DFT results

| compound | system | functional | remark | binding energy to the surface (negative if bound) [eV] |
|---|---|---|---|---|
| HfCp(NMe2)3 adsorbed on amorphous SiO2 with 4.1 Si-CH3 per nm² | adsorbed as the whole molecule, 0.69 per square nanometre | rev-vdW-DF2//r2SCAN+rVV10 | not checked against measurements; one small patch, and a learned potential made the glass | -0.69 |
| CH3 adsorbed on Si(100)-(2×1), with one Cl on each dimer atom | coverage 0.85 per nm², intact | ωB97M-V//r2SCAN+rVV10 | not checked against measurements; a bond of the surface opens | -0.87 |
| SiH4 adsorbed on hydroxylated α-Al2O3(0001), with 5.1 terminal OH and 5.1 bridging OH per nm² | adsorbed as the whole molecule, 0.73 per square nanometre | r2SCAN+rVV10 | not checked against measurements | -0.29 |